Computed values

rev-vdW-DF2//r²SCAN+rVV10 gives the reaction AlMe2* → AlMe* + Me* (further dissociation; following AlMe3 → AlMe2* + Me*; the grafted Al is bonded to three Pt of the surface) on Pt(111) clean surface (1.07 nm² cell) (remark: not checked against measurements; a ligand had already left the adsorbed group, unlike in the equation; its electronic state is in doubt; the starting fragment isn't quite the equation's; the starting surface has a lower form) an activation energy from the start of the reaction path of 1.44 eV and a reverse barrier height E_b,rev of 0.56 eV.

DFT (r2SCAN) gives a Zn atom (bonded to 5 O; 2.37 Å from the defect) at an O vacancy (charge +2; the missing O was bonded to 3 In and 1 Zn; nearest metals Zn at 2.4 Å, In at 2.4 Å, In at 2.5 Å, In at 2.7 Å and In at 2.9 Å) in amorphous InGaZnO_x (In/Ga/Zn molar ratio 1/3/6) (remark: such values missed their lab check; a learned potential made the glass; includes a lasting rearrangement of the glass) a ⁶⁷Zn quadrupolar coupling constant C_Q of 36.4 MHz and a η_Q of 0.32.